Relaxed structures from a DFT study of interstitial C near the interface of SiO2 on the polar faces of 4H-SiC (model 3)

They can include metastable forms and reference structures, such as a clean host or a free molecule. Learned potentials proposed many of the starting structures, and made any amorphous part.

A periodic cell (C92H8O62Si119, charge -2), relaxed in r2SCAN:
281
Lattice="11.0972 0 0 -0.4268 11.089 0 -0.2774 0.1456 26.3739" pbc="T T T"
C 8.007 0.797 0.643
C 4.098 4.503 0.584
C 3.247 7.492 0.581
C 0.004 0.063 0.719
C 5.001 1.532 0.682
C 1.931 2.194 0.734
C 10.105 3.019 0.717
C 7.109 3.77 0.672
C 1.131 5.226 0.732
C 6.287 6.716 0.745
C 5.485 9.649 0.662
C 9.274 5.973 0.784
C 0.305 8.177 0.777
C 8.483 8.995 0.795
C 2.376 10.417 0.8
Si 3.689 2.76 1.216
Si 9.742 1.27 1.258
Si 6.713 2.029 1.297
Si 0.702 3.504 1.327
Si 8.825 4.247 1.315
Si 5.823 4.988 1.293
Si 2.843 5.745 1.253
Si 8.005 7.212 1.323
Si 4.987 7.947 1.289
Si 4.16 10.886 1.258
Si -0.128 6.459 1.36
Si 2.003 8.664 1.358
Si 10.202 9.455 1.386
Si 7.147 10.195 1.352
Si 1.594 0.549 1.591
C 3.704 2.761 3.148
C 9.71 1.275 3.188
C 6.709 2.019 3.186
C 0.729 3.498 3.221
C 8.838 4.236 3.208
C 5.84 4.98 3.183
C 2.867 5.73 3.168
C -0.115 6.459 3.243
C 7.999 7.217 3.214
C 4.993 7.94 3.189
C 2.021 8.667 3.246
C 7.148 10.163 3.228
C 4.146 10.886 3.178
C 10.158 9.427 3.266
C 1.594 0.542 3.385
Si 6.281 0.297 3.832
Si 8.422 2.508 3.827
Si 5.422 3.252 3.81
Si 2.444 3.999 3.818
Si 7.561 5.473 3.828
Si 4.569 6.213 3.822
Si 6.709 8.431 3.839
Si 3.725 9.168 3.846
Si 3.328 1.045 3.87
Si 0.295 1.79 3.895
Si 10.549 4.734 3.852
Si 1.595 6.944 3.86
Si 9.71 7.696 3.869
Si 0.752 9.886 3.931
Si 8.863 10.65 3.862
C 6.296 0.286 5.731
C 8.434 2.503 5.729
C 5.439 3.248 5.712
C 2.458 3.992 5.726
C 10.568 4.732 5.75
C 7.575 5.47 5.727
C 4.582 6.208 5.722
C 6.719 8.421 5.736
C 3.735 9.165 5.746
C 3.323 1.037 5.76
C 0.317 1.779 5.779
C 1.607 6.943 5.756
C 9.716 7.689 5.763
C 0.756 9.894 5.807
C 8.866 10.64 5.758
Si 6.72 2.014 6.348
Si 5.863 4.974 6.346
Si 1.607 0.544 6.404
Si 9.71 1.276 6.384
Si 3.737 2.764 6.366
Si 0.754 3.504 6.384
Si 8.858 4.234 6.357
Si 2.883 5.712 6.373
Si -0.1 6.457 6.388
Si 8.004 7.192 6.368
Si 5.01 7.927 6.367
Si 2.035 8.662 6.407
Si 10.14 9.406 6.412
Si 7.152 10.141 6.368
Si 4.165 10.885 6.378
C 6.72 2.004 8.232
C 3.729 2.757 8.25
C 8.868 4.233 8.24
C 5.859 4.971 8.234
C 1.602 0.539 8.3
C 9.714 1.266 8.262
C 0.757 3.499 8.275
C 2.877 5.71 8.266
C -0.095 6.46 8.28
C 8.011 7.189 8.253
C 5.006 7.919 8.256
C 2.031 8.66 8.299
C 10.144 9.404 8.306
C 7.155 10.128 8.257
C 4.159 10.876 8.261
Si 7.152 3.738 8.842
Si 8.007 0.767 8.873
Si 5.003 1.52 8.872
Si 2.035 2.267 8.926
Si 10.143 2.989 8.887
Si 4.149 4.475 8.891
Si 1.174 5.223 8.923
Si 9.296 5.962 8.89
Si 6.304 6.697 8.872
Si 3.303 7.424 8.927
Si 8.441 8.902 8.927
Si 5.443 9.642 8.887
Si 2.455 10.385 8.924
Si 10.56 11.131 8.942
Si 0.327 8.176 8.958
C 8.006 0.751 10.748
C 7.157 3.738 10.706
C 6.314 6.696 10.748
C 4.996 1.515 10.752
C 2.039 2.269 10.832
C 10.145 2.974 10.767
C 4.141 4.471 10.781
C 1.17 5.22 10.823
C 9.313 5.96 10.774
C 3.297 7.414 10.834
C 8.455 8.887 10.838
C 5.445 9.629 10.769
C 2.455 10.383 10.821
C 0.334 8.18 10.884
C -0.541 11.133 10.853
Si 6.722 2.003 11.298
Si 8.876 4.226 11.336
Si 5.868 4.97 11.321
Si 0.734 3.496 11.441
Si 8.021 7.14 11.446
Si 5.022 7.9 11.4
Si 7.155 10.118 11.406
Si 4.179 10.871 11.398
Si 1.606 0.539 11.456
Si 9.671 1.276 11.457
Si 3.761 2.757 11.468
Si 2.867 5.684 11.486
Si -0.096 6.443 11.5
Si 2.051 8.67 11.514
Si 10.151 9.414 11.533
C 6.72 1.981 13.102
C 5.847 4.978 13.135
C 8.9 4.232 13.153
C 1.616 0.564 13.336
C 0.712 3.497 13.319
C 5.031 7.865 13.268
C 7.149 10.088 13.279
C 4.211 10.865 13.272
C 9.628 1.285 13.389
C 3.8 2.757 13.426
C 2.861 5.659 13.432
C -0.079 6.44 13.426
C 8.029 7.091 13.361
C 2.09 8.688 13.453
C 10.167 9.433 13.489
Si 6.343 0.319 13.807
Si 3.379 0.999 13.911
Si 0.26 1.779 13.894
Si 8.277 2.64 13.895
Si 5.643 3.284 13.895
Si 7.531 5.249 13.899
Si 4.619 6.129 13.882
Si 6.745 8.325 13.859
Si 2.41 3.893 14.036
Si 10.494 4.705 13.988
Si 9.711 7.656 14.041
Si 3.872 9.149 13.977
Si 8.794 10.635 14.02
Si 1.632 6.956 14.074
Si 0.822 9.965 14.084
C 7.136 3.721 15.116
O 6.513 0.569 15.409
O 3.488 0.786 15.522
O 0.182 1.866 15.51
O 4.782 5.946 15.496
H 9.673 7.626 15.52
O 6.703 8.161 15.475
O 10.163 4.629 15.6
O 4.281 9.175 15.593
O 8.504 10.632 15.639
O 2.171 3.599 15.662
O 1.699 7.11 15.706
O 1.058 10.21 15.722
H 7.111 3.737 16.199
Si 5.595 8.749 16.507
Si 7.204 11.178 16.5
Si 2.482 0.109 16.593
Si 1.158 2.635 16.562
Si 4.617 6.06 17.1
O 6.437 9.925 17.238
O 8.149 1.338 17.342
O 1.84 1.397 17.338
Si 10.248 4.574 17.289
Si 1.683 6.601 17.264
O 0.377 5.766 17.498
O 3.085 5.822 17.509
O 5.143 7.556 17.511
O 0.302 3.402 17.652
O 5.468 4.893 17.802
O 2.78 10.447 17.81
O 9.199 5.656 18.08
Si 8.609 2.68 18.215
O 5.598 0.831 18.448
O 1.737 7.764 18.412
O 7.189 3.265 18.91
Si 5.851 4.109 19.168
C 6.271 0.441 19.356
Si 2.63 10.552 19.421
Si 9.604 6.385 19.466
O 10.472 7.769 19.486
O 9.296 1.911 19.552
O 4.615 3.185 19.685
Si 0.904 8.252 19.713
O 1.2 9.856 19.814
O 3.847 9.613 19.962
O 3.122 0.961 20.059
O 8.215 6.818 20.168
O 6.075 5.236 20.316
O 10.414 5.258 20.354
O 5.857 7.876 20.587
Si 3.896 2.216 20.77
Si 6.782 6.578 20.84
Si 9.067 1.786 21.127
Si 4.784 8.964 21.106
Si 6.176 0.64 21.216
O 1.355 7.676 21.18
O 7.582 1.332 21.609
O 2.897 3.107 21.682
O 4.983 1.592 21.814
O 9.398 3.227 21.797
Si 10.336 4.534 21.794
O 5.58 10.205 21.804
O 10.035 0.694 21.872
O 2.787 5.743 22.094
O 3.8 8.176 22.112
Si 2.45 7.316 22.307
O 0.679 4.186 22.429
O 7.051 6.363 22.436
Si 2.283 4.286 22.586
O 9.631 5.585 22.788
O 8.726 9.669 23.223
Si 9.438 11.132 23.331
Si 8.246 6.009 23.449
O 1.975 7.617 23.872
O -0.197 11.128 24.05
O 2.707 4.194 24.172
O 8.65 7.31 24.307
O 8.945 0.869 24.366
Si 8.047 8.779 24.393
O 7.801 4.918 24.536
O 6.436 8.649 24.5
O 5.283 4.199 24.591
O 7.075 2.447 24.651
O 4.046 6.429 24.75
O 3.928 9.13 24.692
O 5.906 11.126 24.66
Si 3.897 4.842 25.086
Si 3.135 7.749 25.051
Si 7.549 1.011 25.161
Si 6.745 3.903 25.194
Si 5.36 9.687 25.18
Si 0.767 0.42 25.52
O 1.325 1.988 25.686
O 1.685 10.56 25.748
O 8.517 9.472 25.771
H 4.734 1.664 25.957
H 9.862 3.193 25.993
H 0.797 5.364 26.007
H 6.027 6.861 26.024
H 9.037 6.13 26.07
H 0.027 8.329 26.053

A periodic cell (C92H8O62Si119, charge -1, net moment 1 μB), relaxed in r2SCAN:
281
Lattice="11.0972 0 0 -0.4268 11.089 0 -0.2774 0.1456 26.3739" pbc="T T T"
C 4.132 4.497 0.595
C 3.264 7.488 0.579
C 0.029 0.052 0.744
C 8.026 0.781 0.664
C 5.026 1.525 0.692
C 1.953 2.184 0.743
C 10.125 3.012 0.728
C 7.141 3.758 0.69
C 1.15 5.221 0.738
C 5.501 9.64 0.668
C 9.293 5.97 0.796
C 6.309 6.706 0.761
C 0.327 8.175 0.787
C 8.503 8.97 0.812
C 2.408 10.412 0.836
Si 3.712 2.754 1.223
Si 9.763 1.263 1.27
Si 6.735 2.022 1.307
Si 0.721 3.498 1.331
Si 8.849 4.244 1.327
Si 5.851 4.978 1.305
Si 2.865 5.74 1.252
Si 5.004 7.939 1.294
Si 4.183 10.883 1.274
Si -0.108 6.458 1.365
Si 8.023 7.202 1.351
Si 2.023 8.659 1.37
Si 10.219 9.445 1.4
Si 7.168 10.177 1.358
Si 1.617 0.545 1.614
C 9.72 1.279 3.196
C 6.719 2.022 3.196
C 3.715 2.764 3.156
C 0.739 3.502 3.225
C 8.849 4.24 3.219
C 5.853 4.982 3.194
C 2.878 5.733 3.17
C -0.104 6.463 3.249
C 8.007 7.218 3.233
C 5 7.943 3.193
C 7.157 10.163 3.233
C 4.161 10.89 3.192
C 2.031 8.669 3.257
C 10.167 9.428 3.278
C 1.606 0.547 3.404
Si 6.293 0.299 3.846
Si 8.43 2.512 3.837
Si 5.429 3.258 3.818
Si 2.452 4.005 3.824
Si 7.568 5.477 3.841
Si 4.576 6.218 3.83
Si 6.713 8.435 3.848
Si 3.336 1.052 3.881
Si 0.302 1.797 3.903
Si 10.558 4.74 3.861
Si 1.604 6.947 3.869
Si 9.717 7.699 3.879
Si 3.734 9.172 3.859
Si 0.758 9.89 3.942
Si 8.869 10.655 3.87
C 6.29 0.3 5.739
C 8.425 2.519 5.735
C 5.432 3.263 5.718
C 2.453 4.007 5.729
C 7.566 5.482 5.735
C 4.576 6.224 5.728
C 6.709 8.435 5.741
C 3.32 1.052 5.768
C 0.31 1.794 5.782
C 10.561 4.747 5.753
C 1.601 6.958 5.762
C 9.708 7.702 5.768
C 3.73 9.181 5.755
C 0.75 9.908 5.815
C 8.856 10.654 5.762
Si 1.601 0.56 6.407
Si 9.7 1.292 6.385
Si 6.711 2.029 6.355
Si 3.732 2.781 6.373
Si 0.747 3.522 6.386
Si 8.851 4.252 6.362
Si 5.854 4.992 6.356
Si 2.877 5.729 6.38
Si -0.108 6.473 6.392
Si 7.995 7.208 6.373
Si 5.003 7.944 6.378
Si 2.031 8.678 6.413
Si 10.131 9.422 6.415
Si 7.143 10.156 6.376
Si 4.161 10.902 6.389
C 6.704 2.03 8.235
C 8.855 4.262 8.24
C 5.848 4.997 8.242
C 1.594 0.565 8.297
C 9.7 1.293 8.256
C 3.722 2.783 8.253
C 0.748 3.526 8.27
C 2.87 5.737 8.268
C -0.107 6.487 8.279
C 7.996 7.214 8.254
C 4.996 7.945 8.265
C 2.024 8.688 8.299
C 10.129 9.43 8.301
C 7.14 10.151 8.261
C 4.15 10.903 8.27
Si 7.14 3.763 8.847
Si 10.975 0.071 8.929
Si 7.991 0.794 8.87
Si 4.988 1.546 8.889
Si 2.027 2.297 8.922
Si 10.131 3.019 8.876
Si 4.138 4.5 8.899
Si 1.165 5.254 8.915
Si 9.28 5.996 8.893
Si 6.292 6.726 8.886
Si 3.293 7.453 8.935
Si 0.318 8.21 8.949
Si 8.425 8.926 8.928
Si 5.429 9.669 8.903
Si 2.447 10.414 8.93
C 7.98 0.785 10.736
C 10.128 3.016 10.748
C 7.141 3.766 10.708
C 10.965 0.084 10.829
C 4.974 1.546 10.775
C 2.027 2.31 10.823
C 4.125 4.505 10.79
C 1.155 5.265 10.806
C 9.29 6.008 10.778
C 6.294 6.733 10.762
C 3.282 7.454 10.841
C 8.431 8.92 10.834
C 5.422 9.665 10.787
C 2.443 10.424 10.823
C 0.324 8.23 10.86
Si 6.702 2.032 11.31
Si 8.858 4.267 11.32
Si 5.856 5 11.322
Si 1.588 0.581 11.436
Si 9.647 1.314 11.417
Si 0.72 3.541 11.407
Si 5.002 7.938 11.431
Si 7.134 10.153 11.409
Si 4.156 10.902 11.438
Si 3.74 2.795 11.489
Si 2.849 5.725 11.483
Si -0.107 6.504 11.465
Si 7.992 7.185 11.474
Si 2.036 8.718 11.518
Si 10.128 9.452 11.501
C 6.693 2.012 13.122
C 8.882 4.283 13.139
C 5.837 5.005 13.13
C 1.582 0.62 13.305
C 9.597 1.329 13.323
C 0.688 3.556 13.277
C 4.999 7.903 13.299
C 7.126 10.135 13.268
C 4.178 10.898 13.33
C 2.836 5.711 13.426
C -0.087 6.524 13.373
C 7.986 7.149 13.415
C 10.129 9.48 13.428
C 3.764 2.802 13.476
C 2.059 8.756 13.455
Si 6.321 0.341 13.826
Si 0.216 1.831 13.815
Si 3.33 1.035 13.948
Si 8.267 2.678 13.868
Si 5.629 3.325 13.912
Si 10.492 4.802 13.878
Si 7.512 5.296 13.902
Si 4.607 6.159 13.874
Si 2.361 3.96 14.041
Si 1.621 7.03 14.048
Si 9.69 7.72 14.019
Si 6.688 8.401 13.953
Si 0.753 10.024 14.036
Si 8.777 10.686 13.964
Si 3.846 9.169 14.075
C 7.154 3.754 15.121
O 6.5 0.52 15.442
O 0.043 1.939 15.419
O 10.197 4.919 15.504
O 4.779 5.848 15.461
H 9.721 7.722 15.501
O 6.581 8.42 15.543
O 3.32 0.821 15.569
O 8.561 10.718 15.595
O 1.985 3.735 15.671
O 1.716 7.211 15.686
O 4.182 9.112 15.69
O 0.82 10.326 15.667
H 7.161 3.74 16.206
Si 0.934 2.742 16.494
Si 7.229 11.082 16.466
Si 2.192 0.228 16.579
Si 5.462 8.823 16.836
Si 10.499 4.946 17.091
Si 4.78 5.992 17.064
O 1.633 1.573 17.316
Si 1.864 6.806 17.251
O 8.043 1.239 17.424
O 6.582 9.943 17.378
O -0.121 3.456 17.484
O 0.66 5.811 17.523
O 3.247 6.063 17.544
O 5.601 7.288 17.482
O 5.395 4.657 17.725
O 2.224 10.521 17.849
O 9.322 5.562 18.009
O 4.377 9.3 18.124
O 1.69 7.888 18.436
Si 7.687 1.658 18.92
O 7.066 3.148 18.98
Si 5.686 3.973 19.147
C 4.045 9.478 19.401
Si 2.46 10.483 19.436
Si 9.63 6.2 19.485
O 10.436 7.614 19.527
O 6.628 0.654 19.641
O 4.463 3.002 19.566
O 9.063 1.644 19.784
Si 0.85 8.168 19.796
O 2.956 0.879 20.143
O 8.19 6.449 20.127
O 1.113 9.751 20.066
O 5.894 5.092 20.296
O 10.473 5.074 20.321
O 6.001 7.702 20.695
Si 3.846 2.084 20.754
Si 6.772 6.319 20.857
Si 4.884 8.846 20.899
Si 6.328 0.538 21.237
O 1.319 7.439 21.18
Si 9.085 1.674 21.39
O 5.05 1.442 21.628
O 5.642 10.094 21.677
O 3.021 3.038 21.766
Si 10.44 4.457 21.812
O 9.504 3.143 21.895
O 3.749 8.243 21.918
O 10.131 0.605 21.998
O 7.625 1.218 21.958
O 2.946 5.7 22.117
Si 2.512 7.267 22.256
O 0.799 4.159 22.421
O 7.09 6.02 22.426
Si 2.402 4.255 22.61
O 9.734 5.546 22.765
O 8.729 9.602 23.264
Si 8.322 5.865 23.44
Si 9.487 11.025 23.441
O 2.044 7.588 23.823
O -0.144 10.995 24.124
O 2.791 4.172 24.204
O 8.615 7.218 24.256
Si 8.04 8.689 24.408
O 9.018 0.818 24.455
O 6.433 8.581 24.529
O 5.381 4.254 24.605
O 7.977 4.778 24.57
O 7.068 2.391 24.675
O 3.946 9.126 24.676
O 5.968 11.07 24.652
O 4.098 6.435 24.77
Si 3.161 7.741 25.033
Si 3.972 4.848 25.102
Si 7.582 0.97 25.182
Si 6.818 3.866 25.213
Si 5.379 9.656 25.183
Si 0.811 0.388 25.56
O 1.351 1.965 25.697
O 8.545 9.374 25.78
O 1.738 10.548 25.786
H 4.761 1.652 25.966
H 9.876 3.189 26.004
H 0.816 5.361 26.012
H 6.054 6.851 26.04
H 9.045 6.131 26.081
H 0.049 8.332 26.063

A periodic cell (C92H8O62Si119, charge -1, net moment 1 μB), relaxed in r2SCAN:
281
Lattice="11.0972 0 0 -0.4268 11.089 0 -0.2774 0.1456 26.3739" pbc="T T T"
C 4.111 4.51 0.62
C 3.272 7.497 0.587
C 0.033 0.066 0.739
C 8.027 0.807 0.668
C 5.021 1.537 0.695
C 1.952 2.197 0.747
C 10.122 3.027 0.72
C 7.115 3.773 0.683
C 1.148 5.236 0.741
C 5.506 9.659 0.67
C 9.29 5.979 0.785
C 6.305 6.72 0.758
C 0.328 8.184 0.784
C 8.508 8.995 0.812
C 2.408 10.422 0.83
Si 3.708 2.765 1.233
Si 9.766 1.276 1.264
Si 6.728 2.038 1.307
Si 0.719 3.512 1.326
Si 8.836 4.254 1.308
Si 5.837 4.995 1.306
Si 2.859 5.755 1.265
Si 8.023 7.217 1.333
Si 5.008 7.955 1.292
Si 4.184 10.894 1.27
Si -0.111 6.469 1.359
Si 2.026 8.668 1.363
Si 10.225 9.459 1.396
Si 7.17 10.198 1.356
Si 1.618 0.555 1.609
C 9.726 1.287 3.193
C 6.721 2.03 3.197
C 3.717 2.77 3.163
C 0.742 3.509 3.222
C 8.849 4.247 3.207
C 5.853 4.991 3.195
C 2.878 5.742 3.178
C -0.102 6.47 3.244
C 8.012 7.226 3.222
C 5.006 7.951 3.193
C 7.163 10.173 3.232
C 4.164 10.897 3.19
C 2.035 8.676 3.253
C 10.174 9.436 3.276
C 1.61 0.553 3.401
Si 6.297 0.306 3.841
Si 8.435 2.519 3.829
Si 5.432 3.265 3.816
Si 2.454 4.011 3.823
Si 7.572 5.485 3.831
Si 4.579 6.227 3.828
Si 6.72 8.442 3.84
Si 3.34 1.056 3.878
Si 0.308 1.803 3.898
Si 10.56 4.746 3.852
Si 1.605 6.955 3.866
Si 9.722 7.706 3.871
Si 3.739 9.178 3.853
Si 0.764 9.896 3.937
Si 8.877 10.662 3.864
C 6.299 0.301 5.735
C 8.435 2.52 5.729
C 5.44 3.263 5.716
C 2.46 4.008 5.728
C 10.57 4.747 5.748
C 7.576 5.483 5.728
C 4.584 6.224 5.725
C 6.72 8.435 5.736
C 3.738 9.181 5.75
C 3.327 1.052 5.765
C 0.319 1.796 5.779
C 1.609 6.959 5.759
C 9.718 7.703 5.763
C 0.76 9.909 5.811
C 8.868 10.655 5.757
Si 6.722 2.029 6.346
Si 5.864 4.991 6.346
Si 1.609 0.561 6.4
Si 9.712 1.292 6.379
Si 3.739 2.781 6.366
Si 0.756 3.522 6.381
Si 8.862 4.25 6.353
Si 2.885 5.728 6.372
Si -0.097 6.472 6.385
Si 8.007 7.207 6.364
Si 5.013 7.943 6.367
Si 2.039 8.677 6.406
Si 10.142 9.422 6.407
Si 7.155 10.156 6.366
Si 4.17 10.901 6.379
C 6.721 2.024 8.228
C 3.733 2.778 8.247
C 8.872 4.253 8.234
C 5.863 4.99 8.231
C 8.014 7.207 8.246
C 1.605 0.561 8.292
C 9.716 1.287 8.254
C 0.761 3.52 8.27
C 2.883 5.73 8.262
C -0.09 6.48 8.275
C 5.011 7.938 8.254
C 2.036 8.681 8.294
C 10.146 9.425 8.296
C 7.157 10.146 8.252
C 4.163 10.897 8.259
Si 7.157 3.758 8.836
Si 10.989 0.063 8.928
Si 8.009 0.787 8.861
Si 5.004 1.542 8.871
Si 2.04 2.29 8.919
Si 10.147 3.009 8.876
Si 4.153 4.495 8.887
Si 1.181 5.245 8.915
Si 9.301 5.984 8.882
Si 6.309 6.717 8.867
Si 3.307 7.444 8.921
Si 0.33 8.201 8.945
Si 8.444 8.92 8.917
Si 5.445 9.662 8.882
Si 2.457 10.408 8.915
C 8.003 0.774 10.731
C 7.164 3.758 10.698
C 6.319 6.718 10.742
C -0.115 0.07 10.834
C 4.994 1.54 10.752
C 2.043 2.297 10.824
C 10.149 2.999 10.753
C 4.147 4.495 10.778
C 1.177 5.248 10.813
C 9.32 5.986 10.765
C 3.299 7.438 10.828
C 8.456 8.908 10.825
C 5.442 9.653 10.763
C 2.453 10.413 10.804
C 0.337 8.213 10.863
Si 6.722 2.025 11.287
Si 8.882 4.251 11.319
Si 5.876 4.989 11.309
Si 1.603 0.567 11.439
Si 9.668 1.298 11.429
Si 0.738 3.524 11.421
Si 8.026 7.162 11.436
Si 5.024 7.922 11.392
Si 7.154 10.139 11.384
Si 4.169 10.895 11.389
Si 3.761 2.785 11.47
Si 2.875 5.708 11.481
Si -0.084 6.483 11.473
Si 2.051 8.705 11.494
Si 10.15 9.442 11.513
C 6.717 2.001 13.094
C 8.909 4.261 13.14
C 5.86 4.991 13.121
C 1.602 0.602 13.314
C 9.616 1.308 13.349
C 0.708 3.532 13.299
C 5.031 7.885 13.26
C 7.142 10.112 13.251
C 4.188 10.889 13.265
C 3.793 2.79 13.442
C 2.871 5.686 13.437
C -0.058 6.496 13.394
C 8.033 7.115 13.355
C 2.086 8.735 13.421
C 10.157 9.468 13.464
Si 6.321 0.331 13.765
Si 6.744 8.353 13.841
Si 3.357 1.031 13.915
Si 0.239 1.808 13.854
Si 8.284 2.659 13.867
Si 5.649 3.305 13.893
Si 10.511 4.772 13.915
Si 7.537 5.271 13.887
Si 4.641 6.142 13.873
Si 2.391 3.924 14.048
Si 1.661 7.013 14.043
Si 9.717 7.695 14.017
Si 3.863 9.168 13.969
Si 8.781 10.666 13.989
Si 0.807 10.006 14.065
C 7.161 3.734 15.112
O 6.431 0.522 15.375
O 3.406 0.852 15.526
O 0.083 1.9 15.463
O 10.189 4.848 15.544
O 4.883 5.922 15.476
H 9.697 7.673 15.498
O 6.712 8.218 15.459
O 4.256 9.141 15.59
O 8.466 10.678 15.612
O 2.058 3.644 15.674
O 1.815 7.239 15.665
O 0.995 10.261 15.697
H 7.165 3.718 16.197
Si 7.118 11.108 16.438
Si 1.024 2.659 16.538
Si 5.573 8.732 16.499
Si 2.405 0.157 16.604
Si 10.53 4.925 17.135
Si 4.721 6.021 17.081
Si 1.905 6.793 17.229
O 1.714 1.45 17.333
O 6.372 9.915 17.259
O 7.905 1.258 17.375
O 3.179 5.843 17.446
O 0.034 3.469 17.528
O 0.61 5.929 17.457
O 5.226 7.513 17.503
O 2.732 10.469 17.75
O 5.483 4.826 17.822
O 9.393 5.555 18.107
O 1.94 7.866 18.413
O 5.029 0.405 18.851
Si 7.479 1.615 18.895
O 7.081 3.201 18.975
Si 5.782 4.117 19.253
O -0.436 7.739 19.43
Si 2.942 10.694 19.377
Si 9.759 6.382 19.502
C 6.128 0.601 19.597
O 8.866 1.441 19.741
Si 1.07 8.392 19.7
O 4.553 3.253 19.849
O 1.372 9.963 19.759
O 8.32 6.815 20.089
O 3.82 9.474 20.079
O 3.028 1.02 20.19
O 6.13 5.306 20.29
O 10.503 5.27 20.45
O 5.999 7.959 20.565
Si 6.882 6.635 20.791
Si 3.86 2.205 20.906
O 1.452 7.776 21.178
Si 4.809 8.88 21.179
Si 8.954 1.643 21.326
Si 6.13 0.529 21.426
O 9.318 3.18 21.654
Si 10.309 4.44 21.823
O 4.946 1.535 21.926
O 2.898 3.074 21.867
O 10.088 0.704 21.995
O 7.537 1.171 21.975
O 5.47 10.108 22.032
O 2.594 5.679 22.131
O 3.941 7.912 22.145
Si 2.467 7.28 22.315
O 7.136 6.424 22.384
O 0.594 3.997 22.521
Si 2.185 4.23 22.696
O 9.598 5.431 22.868
O 8.748 9.662 23.256
Si 9.495 11.093 23.424
Si 8.243 6.008 23.46
O 2.011 7.626 23.884
O -0.13 11.053 24.097
O 2.615 4.227 24.285
O 8.72 7.3 24.297
Si 8.088 8.755 24.418
O 9.038 0.846 24.479
O 5.211 4.067 24.633
O 7.647 5.018 24.565
O 6.483 8.632 24.551
O 7.183 2.475 24.661
O 3.976 9.117 24.693
O 5.962 11.134 24.684
O 4.081 6.4 24.772
Si 3.177 7.738 25.044
Si 3.877 4.822 25.123
Si 7.599 1.023 25.184
Si 6.709 3.892 25.205
Si 5.399 9.691 25.181
Si 0.818 0.406 25.547
O 1.361 1.978 25.703
O 8.573 9.445 25.794
O 1.738 10.558 25.78
H 4.75 1.669 25.97
H 9.88 3.194 25.995
H 0.823 5.376 26.015
H 6.046 6.859 26.037
H 9.05 6.144 26.07
H 0.052 8.34 26.06
